Computed values

Within ωB97M-V/C-PCM//B3LYP-D4, the wet-etch step in which HBr in water breaks the Ti-O bond of the TiO$_{2}$ cluster model Ti(OH)$_{3}$-OTi(OH)$_{3}$ (3 further explicit waters, etchant at 1 mol/L, its parts already together, a path on which the metal first binds the new group) (remark: this method missed its lab check; the change with temperature is unreliable; rough, as its top isn't a saddle; the metal has fewer neighbors than in many solids, so may react far more easily than its film; the metal may hold too few waters; ωB97M-V's barriers on metals are below measured ones; forms with a further bridge, which can be much lower, were left out) is found to have a log10 of the Eyring rate per bond in s⁻¹ (80 °C, 1 mol/L of preassociated etchant) of 3.7.
Within RPBE at r2SCAN's lattice, the Zn-Si pair (Zn$_{\mathrm{In}}$–Si$_{\mathrm{In}}$) in cubic In$_{2}$O$_{3}$ (charge 0, C1 symmetry) (remark: the structure may be metastable in r2SCAN) is found to have a mean distance from Si to 4 O neighbours (for the defect's Si) of 1.705 Å.
Within LC-ωPBE-D3(BJ)/SMD//B3LYP-D4, the aqueous cleavage of the Zr-O bond of Zr(OH)3-OZr(OH)3 (a cluster model of ZrO2) by acid hydrolysis with H3O⁺ (4 further explicit waters, etchant at 1 mol/L, hydrolysis) (remark: this method missed its lab check; includes the metal's uptake of water; the metal may hold too few waters; forms with a further bridge, which can be much lower, were left out) is found to have a Gibbs energy of the reactant complex relative to the separated reactants (25 °C) of -124.5 kJ/mol, a Gibbs energy of the transition state relative to the separated reactants (Zr-O breaks, 25 °C) of -71.2 kJ/mol and a Gibbs energy of the product complex relative to the separated reactants (25 °C) of -106.4 kJ/mol.
Within r2SCAN, O diffusion in bulk bcc Nb (remark: this method missed its lab check) is found to have an activation energy including any defect formation of 1.10 eV.